Calculated properties

Fe3AlB6O15 (space group R3) by PBE+U -> a 12.09 Å, lattice parameter c 6.626 Å
TeMoO6 (space group P4/mmm, No. 123) by CHGNet 0.3.0 (machine-learned potential) -> K_0 169 GPa
In2Ga2AlP5 (space group C2, No. 5), ordered C2 structure by GFN1-xTB (tight binding) -> K_0 72 GPa
CdSiPSb (space group R3m, No. 160) by PET-OMAD-S (machine-learned potential) -> lowest zone-centre optic mode frequency (negative when imaginary) 17.97 cm⁻¹
GeSnCSe (space group R3m), at 2 GPa by HSE06 -> calculated bandgap 0.00 eV
MnTe (space group P63/mmc, No. 194) by PBEsol (remark: doubtful) -> DOS near E_F (about ±0.2 eV) 0.347 states/eV per atom
MgZnO2 (space group I-42d, No. 122), (100)-plane biaxial strain: +1% by PBEsol (remark: without LO-TO splitting) -> ω_max(Γ) 543 cm⁻¹
CoNiGe2Si2 (space group R-3m, No. 166), +1.12% shear deformation between [1-100] and [0001] by LDA -> DOS near E_F (about ±0.2 eV) 0.203 states/eV per atom, strain energy per atom 0.294 meV/atom, shear stress 0.632 GPa
Ge3Si (space group P3m1, No. 156), uniaxial strain ε = -1.5% along [0001] by HSE06 -> calculated lowest direct band-gap energy E_dir 0.496 eV
Cd2SSe (space group P4/mmm) by PET-OMat-S (machine-learned potential) -> mean atomic volume 22.3 A^3/atom
TaReS2Se2 (space group P3m1, No. 156) by vdW-DF2 -> calculated bandgap 0.00 eV
SnGeBi2Te5 (space group Cm) by PET-MAD-S 1.6 (machine-learned potential) -> lowest zone-centre optic mode frequency (negative when imaginary) -95.30 cm⁻¹
CuGaSe2 (space group I41/amd, No. 141) by r²SCAN (remark: doubtful: it includes the strain energy of another functional's geometry) -> ΔE_f -0.32 eV atom⁻¹ [experimental value: CuGaSe2 (I-42d): formation enthalpy = -316.6 kJ/mol]
Ta3Nb2Ru5 (space group P2/m, No. 10) by PBE -> a 6.976 Å, lattice parameter b 3.081 Å, lattice parameter c 7.477 Å, volumetric mass density 12.82 g cm⁻³, mean nearest-neighbour distance 2.659 Å, angle β between the conventional lattice vectors a and c 96.15 deg
BaSrRuTiO6 (space group I-4m2, No. 119) by r²SCAN -> DOS near E_F (about ±0.4 eV) 0.208 states/eV per atom, spin polarisation near the Fermi level -96.24 %, maximum local spin moment 1.134 μB
In4LiF5 (space group R-3m, No. 166), using the Na4LiF5 cell parameters by PBEsol -> mean nearest-neighbour distance 2.228 Å, mean distance d_avg of the 6 nearest atoms from the In site 2.359 Å